Calculated properties

Task: estimate the optB88-vdW//rev-vdW-DF2 result for HCOO adsorbed on Ir(111) precovered with 3.9 CO per nm² (1.03 nm² cell) (remark: the same calculation in rev-vdW-DF2 missed its lab check on clean surfaces).
Answer: ΔE_form with H₂O, CH₄ and H₂ gases as the energy reference 1.12 eV and ΔE_ads relative to the clean surface (positive = weaker adsorption) 0.12 eV

Task: estimate the r2SCAN ΔSCF on r2SCAN+rVV10 geometries result for a C atom (bonded to H, 2 C and Sc; C-C 1.42 to 1.43 Å, C-Sc 2.44 Å) of intact adsorbed Sc(MeCp)3 on (101) surface of α-cristobalite SiO₂ with a single-silanol density of 4.9 nm⁻² (0.61 nm⁻² coverage) (remark: its lab check passed, but had no case like this; partly dissociated, with a bond stretched by over 18%).
Answer: C 1s core-level binding energy (CLBE, from the surface's pre-adsorption vacuum level, aligned to one measured peak) 288.33 eV

Task: estimate the optB88-vdW//rev-vdW-DF2 result for O2 adsorbed on Ru(10-15) precovered with 1.8 (Cp) per nm² (1.69 nm² cell) (remark: the same calculation in rev-vdW-DF2 missed its lab check on clean surfaces; the program warned about an electronic state; an adsorbed state may be short-lived; only a state on top of the layer, and a chemisorbed one may have been missed; it may split as it lands).
Answer: surface binding energy of the adsorbate, E_b (negative if bound) -0.27 eV

Task: estimate the optB88-vdW//rev-vdW-DF2 result for loss of PF₃ from adsorbed CoH(PF₃)₄, giving CoH(PF₃)₃* and PF₃*, on Si-terminated CoSi₂(111) already carrying 2.7 N(CH₃)₂ per nm² (supercell area of 1.49 nm²) (remark: the same calculation in rev-vdW-DF2 missed its lab check on clean surfaces' barriers).
Answer: E_TS − E_IS, with the adsorbed reactant as initial state 1.23 eV, transition-state energy referenced to the vapor-phase reactant 0.07 eV and change in apparent activation energy relative to the clean surface, both measured from the gas phase -0.73 eV

Q: What does HSE06 give for a regular Si atom (as a self-trapping site) near the interface of amorphous SiO2 on amorphous InGaZnO4 (model 2) (5.5 Å into the amorphous SiO2 from interface 1, at a site bonded to 4 O, Fermi level at the VBM of amorphous InGaZnO4) (remark: one site in one model; not checked against measurements)?
A: The formation energy of the 0 charge state from the as-built neutral site is 0.00 eV.

Task: estimate the ωB97M-V/SMD//B3LYP-D4 result for transition state 2 of the aqueous-phase Ti(OH)₃-OTi(OH)₃ + H₃PO₄ reaction (Ti–O scission, cluster model of TiO₂) (no further explicit waters, etchant at 1 mol/L, a path on which the metal first binds the new group; at this point: Ti-O forms).
Answer: Wiberg bond order between the central Ti and the leaving O 0.87, central Ti atomic charge (IAO) 1.49 e, intrinsic atomic orbital (IAO) charge of the departing oxygen -0.71 e and Wiberg index of the developing Ti···O bond 0.07

Task: estimate the r2SCAN-D4//ωB97X-D3(BJ) result for the gas-phase dissociation PH(NEt2)2 → PH(NEt2) + NEt2 (remark: not checked against measurements).
Answer: bond dissociation energy at 0 K 2.44 eV

Task: estimate the r2SCAN+rVV10 result for the reaction 1/2 I2(g) → I(surface) on I-adsorbed Nb(110) (θ = 3.3 I/nm², initially adsorbate-free surface) (0.92 nm² supercell) (remark: this method missed its lab check).
Answer: avg. reaction energy, zero to current coverage -3.25 eV and avg. reaction energy, initial coverage 1.1 nm⁻², final coverage as stated -3.24 eV

Q: What does r²SCAN give for one additional Br atom incorporated in an amorphous WSi₂ matrix (in one cell, at the most stable site, with nearby atoms W 2.55, W 2.59, Si 2.86, W 2.96 Å away) (remark: a most stable site has a host atom moved to another place, and a lower one may have been missed; a learned potential made the glass)?
A: The Br vib. freq. (lowest of 3, fixed host) is 131 cm⁻¹, the partial-Hessian vibrational frequency (only the Br atom displaced, middle of three modes) is 162 cm⁻¹ and the bromine vibrational wavenumber in the fixed host (highest of three modes) is 217 cm⁻¹.

Q: What does LAK on r2SCAN geometries give for an H atom (neighbours Ga at 1.62 Å (which has 3 O), In at 2.19 Å (5 O); nearest O at 2.57 and 2.75 Å) at an O vacancy holding one H (charge +1; as H on metal; the missing O was bonded to 1 In and 2 Ga; nearest metals Ga at 1.9 Å, Ga at 2.1 Å, In at 2.2 Å, Ga at 3.6 Å and Ga at 3.6 Å) in amorphous InGaO_x (In/Ga = 1/5) (remark: such values missed their lab check, which had only other elements; a learned potential made the glass)?
A: The quadrupolar coupling C_Q(²H) is 0.069 MHz and the asymmetry η_Q of the quadrupole coupling tensor is 0.24.

Task: estimate the HSE06 result for a near-interface N dangling bond back-bonded to two Si for Si₃N₄ on Si(001) (3.3 Å from interface 2 on the amorphous Si₃N₄ side) (remark: one site in one model; shallow levels aren't counted).
Answer: stable defect charge state q from VBM to CBM of Si -1 e

Task: estimate the HISS result for Se on O's site in bixbyite In2O3 (space group Ia-3) (net spin 1 μB at charge +3 and 0 μB at charge +2, in a metastable form at charge +2) (remark: it has rearranged away from the named sites; one charge is never the lowest (negative U); such values missed their lab check).
Answer: photon energy of vertical emission on electron capture at charge +3, if radiative 0.63 eV and vertical electron photoionization energy of the defect in charge state +2 3.26 eV